formula  symmetry  case  observed  functional  result
SbBO3  No. 33  compare: mixture  -  RPBE  electronic band gap from the Hammer–Hansen–Nørskov (RPBE) functional 3.89 eV
TiCuSi  No. 189  -  -  PBE  net spin moment 0.00 μ_B/atom
AgNiPt2O6  No. 71  -  -  r2SCAN+U  net spin moment 0.10 μ_B/atom
Na3LaBr6  C2  -  -  HSE06  calculated band gap 5.56 eV
MgGa2GeN4  No. 121  -  -  AFQMC on the volume (against r2SCAN)  relative change in cell volume on going from DFT to auxiliary-field QMC 0.6 %
CdI2-type VCl2  P-3m1  -  -  HSE06  calculated band gap 4.34 eV
Li2Ca5B2N6  No. 10  -  -  r2SCAN  mass per unit volume 2.62 g/cm^3; energy relative to the most stable decomposition products 47 meV atom⁻¹; crystal binding energy relative to isolated atoms 4.76 eV/atom
Na3H2(BH4)  Cmc21  -  -  r2SCAN  calculated min. direct gap 4.95 eV
BeIn2Te4  No. 82  -  -  r2SCAN+rVV10  net spin moment 0.00 μ_B/atom
La3Ni2Sn7  No. 65  -  -  r2SCAN  E_f -0.61 eV/atom
Li4CdSn2S7  Cc  -  density = 3.208 g/cm³ (monoclinic, X-ray density)  r2SCAN  mass per unit volume 3.15 g/cm^3; energy relative to the most stable decomposition products 1 meV atom⁻¹; crystal binding energy relative to isolated atoms 3.50 eV/atom
Na2PdC2  No. 58  -  -  r2SCAN  net spin moment 0.00 μ_B/atom
SrCo5Ga6  No. 191  -  -  r2SCAN  net spin moment 0.00 μ_B/atom
Sn2(PO4)Cl (tin(II) chloride phosphate)  No. 40  -  -  r2SCAN  calculated band gap 2.99 eV
Ca2CdP2  No. 36  -  -  r2SCAN+rVV10  net spin moment 0.00 μ_B/atom
NaCaSb  No. 216  -  -  r2SCAN+rVV10  volume 32.9 Å^3/atom